DFT results

r2SCAN+U gives triclinic Mg1 O4 V2 (P-1) a bulk/shear modulus ratio of 1.75, a P-wave velocity V<sub>P</sub> of 7.82 km/s, a shear-wave speed c<sub>s</sub> of 4.45 km/s, an average sound velocity of 4.95 km/s, a characteristic Debye temperature Θ of 673 K and a κ<sub>L</sub>,min of 1.9 W m⁻¹ K⁻¹.
DFT-r2SCAN predicts that tetragonal Ir3 Mg2 Pt1 Sn4 (P-4m2) (remark: metallic, and in good metals electrons carry most of the heat) has a bulk/shear modulus ratio of 4.81, a P-wave velocity V<sub>P</sub> of 3.83 km/s, a shear-wave speed c<sub>s</sub> of 1.54 km/s, an average sound velocity of 1.75 km/s, a characteristic Debye temperature Θ of 190 K and a κ<sub>L</sub>,min of 0.52 W m⁻¹ K⁻¹.